Calculated properties

## Gd3Pd5RhIn3 [Imm2, no. 44]
PET-OMat-S (machine-learned potential) results
bulk modulus B0: 98 GPa

## CsPbSb [R3m, no. 160]
SCAN results
remark: doubtful: it includes the strain energy of another functional's geometry
ΔEf: -0.41 eV per atom

## Zn3S2Te [I-4m2, no. 119], -1.5% uniaxial strain along [001], other dimensions held
DFT-HSE06 results
theoretical VBM–CBM gap: 2.28 eV

## ScAlN2 [P3m1]
evGW@r²SCAN results
theoretical VBM–CBM gap: 4.81 eV

## ScSb [P63/mmc]
TM results
density of states N(E) averaged over approximately EF ± 0.2 eV: 0.106 states/eV per atom

## ZrTiZn [I4mm]
r²SCAN+SOC results
density of states N(E) averaged over approximately EF ± 0.2 eV: 0.935 states/eV per atom
average electron speed at the Fermi level: 2.952 10⁵ m/s

## Na2MnSnCl6 [R3, no. 146]
PET-OMat-S (machine-learned potential) results
ΔEf: -1.52 eV per atom

## CoGaGe [F-43m, no. 216]
DFT-HSE06 results
second-order elastic constant C44: 48.76 GPa
Poisson's ratio from the Hill-averaged bulk and shear moduli: 0.357
polycrystalline longitudinal sound velocity: 5.135 km/s
S-wave velocity of the polycrystalline material: 2.420 km/s
Debye temperature from elastic constants: 333.0 K